clean W(110), reaction [C5H13O2Si]* + Ru(tmm)(CO)3 → [C5H13O2Si]Ru(tmm)(CO)2* + CO (Ru(tmm)(CO)3 = tricarbonyl(trimethylenemethane)ruthenium) at a full inhibitor layer of trimethoxy(propyl)silane (bound by Si(nPr)(OMe)3 → SiC5H13O2* + CH2O* + ½ H2; 2.0 per nm²), 1.48 nm² cell by r2SCAN+rVV10 (remark: an unconfirmed saddle) -> TS bond length of the reacting Ru–O pair 2.83 Å, TS bond length of the reacting Ru–C pair 3.16 Å
clean Ru(0001), reaction RuO4 → RuO3* + O* at a full inhibitor layer of acetylacetone (enol) (bound by Hacac → C5H7O2* + ½ H2; 2.5 per nm²), less one molecule per cell,, 1.57 nm² cell by r2SCAN+rVV10 -> reacting Ru-O distance at the transition state (shorter of two) 2.02 Å, longer of the two Ru-O distances involved in the reaction at the transition state 2.29 Å
amorphous Si3N4 with 4.3 NH2 and 4.3 NH per nm², reaction [C4H7O2]* + Ru(tmm)(CO)3 → [C4H7O2]Ru(tmm)(CO)2* + CO (Ru(tmm)(CO)3 = tricarbonyl(trimethylenemethane)ruthenium) at a full inhibitor layer of butanoic acid (bound by nPrCOOH + NH2* → C4H7O2* + NH3; 4.3 per nm²), less one molecule per cell,, 1.16 nm² cell by r2SCAN+rVV10 (remark: an unconfirmed saddle; one patch of a glass that a learned potential made; the slab has a lower form) -> TS bond length of the reacting Ru–O pair 2.79 Å, TS bond length of the reacting Ru–C pair 2.74 Å
amorphous SiO2 with 4.1 OH/nm², reaction Ru(tmm)(CO)3 → Ru(tmm)(CO)2* + CO (Ru(tmm)(CO)3 = tricarbonyl(trimethylenemethane)ruthenium) at a full inhibitor layer of HCOOH (bound by HCOOH + OH* → CHO2* + H2O; 4.1 per nm²), less one molecule per cell,, 1.45 nm² cell by r2SCAN+rVV10 (remark: one patch of a glass that a learned potential made; the slab has a lower form) -> TS bond length of the reacting Ru–O pair 2.75 Å, TS bond length of the reacting Ru–C pair 2.95 Å